DFT results

HSE06 on r2SCAN+rVV10 geometries run on Nb_Ga at the 180° (21-30) domain wall in wurtzite GaN, IDB* inversion domain boundary, kinks every 2½ unit cells, wall step by motion of these kinks, defect charge +2, 1 defect per 87 Å² of wall (remark: not checked against measurements; uncorrected for its images' field, which can attract the wall) finished: defect-to-DW binding energy (positive means attraction) = 0.199 eV, absolute value of the defect energy difference between the two domains = 0.001 eV
transition-state theory on rev-vdW-DF2//r2SCAN+rVV10 run on bare Cu(111) slab, reaction Hf(NMe2)4 → C8H23HfN4* + H* (by C-H scission; Hf(NMe2)4 = tetrakis(dimethylamido)hafnium) at a full inhibitor layer of CF3COOH (bound by CF3COOH → C2O2F3* + ½ H2; 6.1 per nm²), 1.48 nm² periodic slab, gas held at 10 Pa (remark: not checked against measurements; a higher saddle may lie on the way; a surface atom is drawn up, over an unknown barrier; an unconfirmed saddle; the adsorbed precursor is ionized, so this holds only at about one per cell; the inhibitors move aside, over an unknown barrier; with estimated vibrations) finished: Arrhenius activation energy of the reaction from the adsorbed state at 250 °C = 3.29 eV, log10[k(250 °C)/s⁻¹] for the adsorbed precursor state reacting = -21.7
harmonic transition-state theory on optB88-vdW//rev-vdW-DF2 run on CCHCHO* + O* → CCHCO* + OH* step on the (111) surface of Ir (remark: the same calculation in rev-vdW-DF2 missed its lab check on barriers) finished: log10 of the forward rate coefficient in s⁻¹ per surface site at 200 °C, for unit coverages of the reactants = -4.7, log10 of the forward rate coefficient in s⁻¹ per surface site at 300 °C, for unit coverages of the reactants = -1.4, log10 of the forward rate coefficient in s⁻¹ per surface site at 400 °C, for unit coverages of the reactants = 1.0, log10 of the reverse rate constant in s⁻¹ at 300 °C, per site at unit coverages = -0.3
r2SCAN+rVV10 run on a free-standing (112) film of 8 cation layers cut from tetragonal (P42/nmc) ZrO2, indexed on a 3.6 × 3.6 × 5.2 Å cell, with 2 H2O taken up on each face per 37 Å² cell (remark: not checked against measurements; it may have no barrier to the lower form; only metastable) finished: E − E_ref (ref.: bulk monoclinic P21/c with isolated H2O at 0 K) = 126.3 meV per cation, energy relative to the most stable structure found for this film = 29 meV per cation
B2GP-PLYP-D3(BJ)//ωB97X-D3(BJ) run on the gas-phase dissociation TiCl2(NH2)2 → TiCl(NH2)2 + Cl (remark: not checked against measurements) finished: BDE(0 K) = 4.36 eV
ωB97M-V//ωB97X-D3(BJ) run on gas-phase dissociation ScH(NHMe)2⁻ → ScH(NHMe) + NHMe⁻ (remark: not checked against measurements) finished: ΔE_diss(0 K) = 3.83 eV
PBE0-D3(BJ)//ωB97X-D3(BJ) run on electron-impact ion-pair formation from gas-phase IrO2Br giving IrOBr⁺ and O⁻ (remark: not checked against measurements) finished: thermochemical threshold at 0 K = 13.21 eV
CCSD(T)//ωB97X-D3(BJ) run on electron-attachment-induced cleavage of vapor-phase Si(O)HBr into neutral SiOBr and the atomic hydrogen anion (remark: not checked against measurements) finished: thermochemical threshold at 0 K = 2.77 eV